Simulation summary

Crystal & Space group & Functional & Calculated band gap [eV] \\
\hline
Cu2Au3 & Fmmm, #69 & vdW-DF3-opt2 & 0.0 \\